First-principles data

| formula | symmetry | functional | ρ_calc [g/cc] | formation energy ΔEcp relative to the most competing phases [meV per atom] | E_coh [eV/atom] | DOS at EF [per eV per atom] |
|---|---|---|---|---|---|---|
| K2MgAu9 | P-6m2 | r2SCAN meta-GGA | 12.11 | 31 | 3.15 | 0.28 |